At the r2SCAN, for the best-conducting or the mean polarisation level, Nb1 Re1 Si1 (#46) (remark: above a zero of ε1 at 0.13 eV that is too damped to count) shows an energy ħω_pl of the lowest plasma resonance (highest-conductivity or mean polarisation) of 22.83 eV. At the r2SCAN, for the best-conducting or the mean polarisation level, antiperovskite Nd3PbN (remark: above a zero of ε1 at 0.78 eV that is too damped to count) shows an energy ħω_pl of the lowest plasma resonance (highest-conductivity or mean polarisation) of 10.80 eV. According to r2SCAN, for the best-conducting or the mean polarisation, La3 Sn4 (#63) (remark: above a zero of ε1 at 0.32 eV that is too damped to count) has an energy ħω_pl of the lowest plasma resonance (highest-conductivity or mean polarisation) of 12.76 eV. At the r2SCAN+rVV10, for the best-conducting or the mean polarisation level, Fe1 Si2 Ti2 (#12) (remark: above a zero of ε1 at 0.33 eV that is too damped to count) shows an energy ħω_pl of the lowest plasma resonance (highest-conductivity or mean polarisation) of 19.36 eV. At the PBEsol, for the best-conducting or the mean polarisation level, Ca5 Ge1 Si2 (#140) (wavelength: 555, thickness: 200) (remark: above a zero of ε1 at 0.31 eV that is too damped to count) shows an energy ħω_pl of the lowest plasma resonance (highest-conductivity or mean polarisation) of 12.08 eV. At the r2SCAN, for the best-conducting or the mean polarisation level, Mn3 Rh1 Ti4 (#47) (remark: above a zero of ε1 at 0.88 eV that is too damped to count) shows an energy ħω_pl of the lowest plasma resonance (highest-conductivity or mean polarisation) of 10.09 eV. According to r2SCAN, for the best-conducting or the mean polarisation, Ir2 Nb1 Ti3 (#99) (remark: above a zero of ε1 at 0.54 eV that is too damped to count) has an energy ħω_pl of the lowest plasma resonance (highest-conductivity or mean polarisation) of 11.09 eV. According to r2SCAN, for the best-conducting or the mean polarisation, Rh12 Si7 Sr2 (#174) (remark: above a zero of ε1 at 0.87 eV that is too damped to count) has an energy ħω_pl of the lowest plasma resonance (highest-conductivity or mean polarisation) of 17.68 eV. According to r2SCAN+rVV10, for the best-conducting or the mean polarisation, Bi1 Sb1 Sr1 (#63) (remark: above a zero of ε1 at 2.48 eV that is too damped to count) has an energy ħω_pl of the lowest plasma resonance (highest-conductivity or mean polarisation) of 13.28 eV. At the r2SCAN+rVV10, for the best-conducting or the mean polarisation level, V5Cr (Cmmm) (remark: above a zero of ε1 at 1.65 eV that is too damped to count) shows an energy ħω_pl of the lowest plasma resonance (highest-conductivity or mean polarisation) of 10.62 eV. According to r2SCAN, for the best-conducting or the mean polarisation, Ca2 Cu3 Ga6 (#167) (remark: above a zero of ε1 at 0.66 eV that is too damped to count) has an energy ħω_pl of the lowest plasma resonance (highest-conductivity or mean polarisation) of 13.82 eV. According to r2SCAN, for the best-conducting or the mean polarisation, Te4 Y3 (#160) (remark: above a zero of ε1 at 0.88 eV that is too damped to count) has an energy ħω_pl of the lowest plasma resonance (highest-conductivity or mean polarisation) of 15.91 eV. According to r2SCAN, for the best-conducting or the mean polarisation, Si2 Ti2 W1 (#127) (remark: above a zero of ε1 at 0.38 eV that is too damped to count) has an energy ħω_pl of the lowest plasma resonance (highest-conductivity or mean polarisation) of 20.34 eV. At the r2SCAN, for the best-conducting or the mean polarisation level, In2 Sn1 Y1 (#123) shows an energy ħω_pl of the lowest plasma resonance (highest-conductivity or mean polarisation) of 12.72 eV. According to r2SCAN, for the best-conducting or the mean polarisation, Mn3FeGe2 (Ibam) (remark: above a zero of ε1 at 0.91 eV that is too damped to count) has an energy ħω_pl of the lowest plasma resonance (highest-conductivity or mean polarisation) of 17.60 eV. According to r2SCAN, for the best-conducting or the mean polarisation, Cl3 Pr3 Ru1 (#62) (remark: above a zero of ε1 at 0.56 eV that is too damped to count) has an energy ħω_pl of the lowest plasma resonance (highest-conductivity or mean polarisation) of 10.66 eV. At the r2SCAN, for the best-conducting or the mean polarisation level, Ga6 Sc5 Zr5 (#38) (remark: above a zero of ε1 at 0.42 eV that is too damped to count) shows an energy ħω_pl of the lowest plasma resonance (highest-conductivity or mean polarisation) of 15.06 eV. At the r2SCAN, for the best-conducting or the mean polarisation level, Mg1 Ni2 Sc6 (#71) (remark: above a zero of ε1 at 1.92 eV that is too damped to count) shows an energy ħω_pl of the lowest plasma resonance (highest-conductivity or mean polarisation) of 12.76 eV. According to r2SCAN, for the best-conducting or the mean polarisation, BaRh6B4 (P6/mmm) (remark: above a zero of ε1 at 1.33 eV that is too damped to count) has an energy ħω_pl of the lowest plasma resonance (highest-conductivity or mean polarisation) of 15.03 eV. At the r2SCAN, for the best-conducting or the mean polarisation level, Hf2 N1 Zn1 (#63) (remark: above a zero of ε1 at 1.69 eV that is too damped to count) shows an energy ħω_pl of the lowest plasma resonance (highest-conductivity or mean polarisation) of 16.09 eV. At the r2SCAN, for the best-conducting or the mean polarisation level, Y2Mn5Co12 (R-3m) shows an energy ħω_pl of the lowest plasma resonance (highest-conductivity or mean polarisation) of 8.52 eV. According to r2SCAN, for the best-conducting or the mean polarisation, Hg1 Na2 Pb1 (#63) (remark: above a zero of ε1 at 0.46 eV that is too damped to count) has an energy ħω_pl of the lowest plasma resonance (highest-conductivity or mean polarisation) of 8.96 eV. At the r2SCAN, for the best-conducting or the mean polarisation level, Ga3 Pd1 Sc3 (#12) (remark: above a zero of ε1 at 2.55 eV that is too damped to count) shows an energy ħω_pl of the lowest plasma resonance (highest-conductivity or mean polarisation) of 14.03 eV. According to r2SCAN, for the best-conducting or the mean polarisation, Li2AgAl2 (R-3m) (remark: above a zero of ε1 at 1.41 eV that is too damped to count) has an energy ħω_pl of the lowest plasma resonance (highest-conductivity or mean polarisation) of 13.92 eV. According to r2SCAN+rVV10, for the best-conducting or the mean polarisation, Ho1 In1 Mg1 (#189) (remark: above a zero of ε1 at 0.29 eV that is too damped to count) has an energy ħω_pl of the lowest plasma resonance (highest-conductivity or mean polarisation) of 12.37 eV. At the r2SCAN, for the best-conducting or the mean polarisation level, Hg1 Pb1 Sb4 Ti10 (#97) (remark: above a zero of ε1 at 1.07 eV that is too damped to count) shows an energy ħω_pl of the lowest plasma resonance (highest-conductivity or mean polarisation) of 17.35 eV. According to r2SCAN, for the best-conducting or the mean polarisation, Co1 Si3 Tb1 (#107) (remark: above a zero of ε1 at 0.93 eV that is too damped to count) has an energy ħω_pl of the lowest plasma resonance (highest-conductivity or mean polarisation) of 17.75 eV. According to r2SCAN, for the best-conducting or the mean polarisation, Mo9 Se11 (#176) (remark: above a zero of ε1 at 0.87 eV that is too damped to count) has an energy ħω_pl of the lowest plasma resonance (highest-conductivity or mean polarisation) of 21.64 eV. At the r2SCAN, for the best-conducting or the mean polarisation level, Fe7 Ni5 (#123) (remark: above a zero of ε1 at 1.29 eV that is too damped to count) shows an energy ħω_pl of the lowest plasma resonance (highest-conductivity or mean polarisation) of 12.02 eV. At the r2SCAN, for the best-conducting or the mean polarisation level, C3 Nb2 V2 (#12) (remark: above a zero of ε1 at 1.13 eV that is too damped to count) shows an energy ħω_pl of the lowest plasma resonance (highest-conductivity or mean polarisation) of 23.09 eV. According to r2SCAN+rVV10, for the best-conducting or the mean polarisation, Pa1 Sc1 (#187) has an energy ħω_pl of the lowest plasma resonance (highest-conductivity or mean polarisation) of 13.73 eV. According to r2SCAN, for the best-conducting or the mean polarisation, CaNbO3 (Pnma) has an energy ħω_pl of the lowest plasma resonance (highest-conductivity or mean polarisation) of 2.08 eV.